Simulation summary

Crystal & Symmetry & Case & Functional & Remark & Result \\
\hline
Al$_{2}$Ti$_{6}$O & Fm$\bar{3}$m & - & PBEsol & - & calculated HOMO-LUMO gap 0.000 eV \\
Hf3ZrRh2 & P4/mmm & (110) surface, 6.9 Å film & PBEsol & - & D(E) averaged from about 0.2 eV below to about 0.2 eV above E$_{F}$ 0.920 states/eV per atom \\
In2S3 & R-3c & Fe substituting for In, 1 in 16 & r2SCAN & doubtful: two programs disagree under PBEsol & total spin moment m$_{s}$ of the cell 5 Bohr magnetons; largest local magnetic moment (spin contribution) 3.865 Bohr magnetons \\
PdCuLaSb$_{2}$ & P4/nmm & neutral interstitial boron, 40-atom supercell & HISS & - & D(E) averaged from about 0.4 eV below to about 0.4 eV above E$_{F}$ 0.241 states/eV per atom \\
IrZr$_{2}$(101) slab & I4/mcm & 8.5-Å-thick slab & PBEsol & - & electron work function 3.79 eV \\
CaCuF5 & C2/c & - & r2SCAN+D3(BJ)-ATM & not the ground state & largest local magnetic moment (spin contribution) 1.266 Bohr magnetons \\
Au$_{4}$Ti & I4/m & aluminum substitutional on gold, with 25% aluminum & PBEsol+DMFT & - & maximum PM-phase persistent d-shell moment 0.329 Bohr magnetons; largest instantaneous d-electron local moment 1.667 Bohr magnetons \\
SrCaMgP2 & - & (110) film, about 8 Å thick (on the ordered crystal's own axes), with Hg for the outermost Ca & r2SCAN & - & calculated E$_{g}$^dir 1.064 eV \\
Ca2Au2Zn & P4/mbm & (100) surface, 7.3 Å film & HSE06 & - & calculated band gap 0.00 eV \\
CaIrO3 & P6322 & Cr substituting for Ir, 1 in 6 & r2SCAN & - & cell length a 5.477 Å; lattice parameter c 5.152 Å; average nearest-neighbor distance at the 6-coordinate dopant site 1.946 Å; ΔV/V (per-atom volumes) -0.881 % \\
ordered In$_{0.5}$Ga$_{0.5}$P$_{0.5}$As$_{0.5}$ & R3m & neutral vacant arsenic site (site 2 of 4), 48-atom supercell & PBEsol & doubtful: the moment doesn't fit the electron count, so bands are partly filled on this k-mesh & total spin moment m$_{s}$ of the cell 0.750 Bohr magnetons; largest local magnetic moment (spin contribution) 0.065 Bohr magnetons \\
CuGd$_{3}$O$_{6}$(110) slab & P$\bar{1}$ & 8.8-Å-thick slab & HISS & doubtful: the cells may differ in a second way, such as a distortion that only some of them made, so their differences needn't come from the stated change & E$_{vac}$ − E$_{CBM}$ 4.68 eV \\
GaAu$_{3}$Mg$_{4}$ & P4/mmm & tin substitutional on gallium, sublattice concentration 1/4 & AM05 & doubtful & D(E) averaged from about 0.4 eV below to about 0.4 eV above E$_{F}$ 0.283 states/eV per atom \\
BiSnSbTe$_{4}$ & P2/m & two-dimensional structure, 1L & SG4 & doubtful & hole effective mass m$_{h}$* harmonically averaged over directions 0.389 mₑ \\
Ag$_{2}$SbBS$_{4}$ & Pmn2$_{1}$ & - & TASK & - & calculated largest spacing between adjacent energy levels near the Fermi level 1.724 eV; calculated HOMO-LUMO gap 1.724 eV \\
La$_{2}$TeS$_{2}$ & Fddd & - & PET-OMat-S+D3(BJ) (machine-learned potential) & - & enthalpy of mixing ΔH$_{mix}$ from the Fddd end members La$_{2}$Te$_{3}$ and La$_{2}$S$_{3}$ -14.57 meV/atom \\
ZnCuPdLa & R3m & neutral vacant copper site, 32-atom supercell, referenced to the pure elements & PET-OMat-S (machine-learned potential) & - & defect formation enthalpy ΔH$_{f}$ 0.48 eV \\
SnSi$_{8}$C(11$\bar{2}$0) slab & R3m & 3.8-Å-thick slab & PET-MAD-S 1.6 (machine-learned potential) & - & surface energy σ 0.77 J m-2 \\
CaAu2GeS2Se2 & C2 & - & TM & - & hole effective mass m$_{h}$* harmonically averaged over directions 0.697 mₑ \\
RuHfPb$_{2}$O$_{6}$(100) slab & I4/m & 5.6-Å-thick slab & r2SCAN & doubtful: the run may have ended in a false, metastable or unconverged electronic or spin state & surface energy σ 1.04 J m-2 \\
GaCd$_{2}$CuS$_{4}$ & Cm & - & HISS & - & calculated largest spacing between adjacent energy levels near the Fermi level 1.622 eV; calculated HOMO-LUMO gap 1.622 eV \\
CuAg$_{5}$ & Amm2 & - & r2SCAN & - & cell volume per atom 16.4 Å^3/atom \\
Ga$_{6}$ScLa & P4/mmm & neutral interstitial nitrogen, 32-atom supercell, referenced to the pure elements & LDA & doubtful: it includes the strain energy of another functional's geometry & defect formation enthalpy ΔH$_{f}$ -0.35 eV \\
LaAuAs & P3m1 & neutral La vacancy, 27-atom cell, from the pure elements & HSE06 & doubtful: it includes the strain energy of another functional's geometry & defect formation enthalpy ΔH$_{f}$ 3.16 eV \\